DFT results

Task: estimate the DFT (r2SCAN) result for RuAl (CsCl prototype), Σ3 (112)[1-10] symmetric tilt grain boundary, Ag on Ru site (substituted for Ru where the boundary is most open, one solute atom per 0.87 nm² of grain boundary) (remark: not checked against measurements; the host has moments that may be an artifact).
Answer: solute binding energy relative to a substitutional site in bulk RuAl, negative if bound -0.01 eV